Calculated properties

Ag2HgGeS4 [I-42m] was studied in PET-OMAD-S (machine-learned potential), where its compression modulus equals 63 GPa.
La4Pd2Zn2BC [I4/mmm] was studied in r²SCAN, where its compression modulus equals 74 GPa.
AuIrO2 [P63/mmc] was studied in HISS, where its compression modulus equals 214 GPa.
NaIrSe2 [R3m] was studied in GGA-PBEsol, where its compression modulus equals 63 GPa.